Computed values

Formula & System & Method & Remark & Zinc-67 quadrupolar coupling C_Q [MHz] \\
\hline
a-InGaZnO4 obtained at a quenching rate of 3 K ps⁻¹ & Zn atom (bonded to 4 O at 1.88 to 2.11 Å), quenched sample no. 3, free of defects & HSE06 on r2SCAN geometries & such values missed their lab check; a learned potential made the glass & 27.6 \\